## CuCoSb [P4/nmm, tetragonal]
r²SCAN results
nearest-neighbour Co–Cu distance: 2.56 Å
nearest-neighbour Co–Sb distance: 2.62 Å

## In3LaCa5 [P63/mcm, hexagonal]
r²SCAN results
nearest-neighbour Ca–In distance: 3.19 Å
nearest-neighbour La–In distance: 3.61 Å
Ca–Ca nearest-neighbor distance: 3.63 Å

## ZnCs4O3 [P21/c, monoclinic]
r2SCAN+rVV10 results
nearest-neighbour Zn–O distance: 1.89 Å
nearest-neighbour Cs–O distance: 2.86 Å

## Ta4SiSe8 [F-43m]
r²SCAN results
nearest-neighbour Si–Se distance: 2.39 Å
nearest-neighbour Ta–Se distance: 2.52 Å